Calculated properties

According to SCAN, Ba2Ge (Fm-3m) has a formation energy of -0.5 eV atom⁻¹.